Crystal	Case	Theory	Remark	ΔE relative to the polar phase [meV per 5-atom cell]
α-In2Se3-type Al2SSe2 monolayer ordered S-Al-Se-Al-Se upward	AbBaC-stacked polar form on the polar form's lattice, the polar form being the one with its fourfold metal below	DFT-LDA	not checked against measurements	-3.73
an α-In2Se3-type monolayer of AlGaSe3 (Se-Al-Se-Ga-Se from the bottom)	the polar form is the one with its fourfold metal below, in a form with the polarity reversed, on its own relaxed lattice	DFT-LDA	not checked against measurements	-396.10
single-layer Ga2Te3 with an α-In2Se3-type structure	lowest of a structure search in a 2×2 supercell, clamped to the polar lattice, symmetry P1	r2SCAN+rVV10	not checked against measurements; the gap closes away from the polar form, so it's sensitive to the k-mesh; the polar form is unstable; only roughly relaxed, and may have returned to the polar or another known form	-184.00